Calculated properties

YCu4Al2 intermetallic (space group No. 139), Cu-site Ni, 1/16 substitution | mBEEF (remark: doubtful: it includes the strain energy of another functional's geometry) | energy of substitution: -0.24 eV
CsYZnTe3 (cesium yttrium zinc telluride) (space group No. 63), Y-site Ca, 1/6 substitution | GGA-PBEsol | energy of substitution: 0.95 eV
Ca4SeTe3 (space group Cmmm), As substituting for Se, 1 in 4 | SCAN+rVV10 (remark: doubtful: it includes the strain energy of another functional's geometry) | energy of substitution: 2.97 eV
Ag2CuAl intermetallic (space group No. 99), Al-site Zn, 1/8 substitution | optPBE-vdW (remark: doubtful: it includes the strain energy of another functional's geometry) | energy of substitution: 0.21 eV
Ca2AuGe2 (calcium gold germanide) (space group No. 12), Ca-site Ta (11-fold site), 1/12 substitution | r²SCAN | energy of substitution: 3.31 eV
PtNiCu2 intermetallic (space group No. 139), Ni-site Co, 1/8 substitution | BEEF-vdW (remark: doubtful: it includes the strain energy of another functional's geometry) | energy of substitution: 0.27 eV
GaAlNAs (space group Cm), Sn substituting for Ga (next to 3 N), 1 in 9 | LDA (remark: doubtful: it includes the strain energy of another functional's geometry) | energy of substitution: 1.30 eV
L12 MnNi3 (space group No. 221), Ni-site Li, 1/24 substitution | r²SCAN | energy of substitution: 0.75 eV